We ran r2SCAN+rVV10 on PbTi2SnO6 (01-2) (P-1, No. 2) and found that its γ_surf is 0.6 J/m^2.

When β-molybdenum digermanide (110) (I4/mmm, No. 139) is calculated with DFT-PBE, the γ_surf is 1.7 J/m^2.

We ran r2SCAN+rVV10 on CsScF3 (11-20) (R-3m, No. 166) and found that its γ_surf is 0.4 J/m^2.

When the (0001) surface of Li3LaBi2 (P-3m1) is calculated with r2SCAN+rVV10, the γ_surf is 0.6 J/m^2.

We ran r2SCAN+rVV10 on KPd3H (111) (Pm-3m, No. 221) and found that its γ_surf is 0.5 J/m^2.

We ran r2SCAN+rVV10 on KFe(CN)3 (110) (Fm-3m, No. 225) (spin polarization neglected) and found that its γ_surf is 1.0 J/m^2.

We ran r2SCAN+rVV10 on MoSi2-type Hf2Cu (001) (I4/mmm, No. 139) (different surface termination) and found that its γ_surf is 2.1 J/m^2.

We ran r2SCAN+rVV10 on the (301) surface of Sr2InN (Pmma) and found that its γ_surf is 0.6 J/m^2.

When CsRbPtGe (21-30) (P3m1, No. 156) is calculated with r2SCAN+rVV10, the γ_surf is 0.4 J/m^2.

When the (110) surface of RhH2 (Fm-3m) is calculated with r2SCAN+rVV10, the γ_surf is 1.4 J/m^2.

We ran DFT-r2SCAN on Th3CN2 (01-11) (P-3m1, No. 164) and found that its γ_surf is 1.3 J/m^2.

When CsRh2BiSb (001) (I4mm, No. 107) is calculated with DFT-PBE, the γ_surf is 0.2 J/m^2.

We ran r2SCAN+rVV10 on CsAcRh4As4 (001) (P4/mmm, No. 123) and found that its γ_surf is 0.5 J/m^2.

When MgWO3 (111) (P-1, No. 2) is calculated with DFT-r2SCAN, the γ_surf is 1.1 J/m^2.

We ran r2SCAN+rVV10 on TlSn2As2 (10-14) (R-3m, No. 166) and found that its γ_surf is 0.6 J/m^2.

We ran r2SCAN+rVV10 on antifluorite potassium hexachloroplatinate (110) (Fm-3m, No. 225) and found that its γ_surf is 0.2 J/m^2.

We ran DFT-r2SCAN on the (10-10) surface of Hf2Se (P63/mmc) and found that its γ_surf is 1.6 J/m^2.

We ran r2SCAN+rVV10 on GdFeO3-type NaPaO3 (100) and found that its γ_surf is 1.2 J/m^2.

We ran DFT-PBE on MgZn2-type YRe2 (0001) and found that its γ_surf is 2.1 J/m^2.

We ran r2SCAN+rVV10 on RaSeS (111) (Fmmm, No. 69) and found that its γ_surf is 0.6 J/m^2.

When α-aluminum fluoride (10-14) (R-3c, No. 167) is calculated with r2SCAN+rVV10, the γ_surf is 1.3 J/m^2.

When PbZrW2S6 (0001) (P63/m, No. 176) is calculated with DFT-r2SCAN, the γ_surf is 0.3 J/m^2.

We ran r2SCAN+rVV10 on the (111) surface of LiPaN2 (Fm-3m) and found that its γ_surf is 1.1 J/m^2.

When Ca6AlSbO2 (001) (P4/mmm, No. 123) is calculated with DFT-r2SCAN, the γ_surf is 0.8 J/m^2.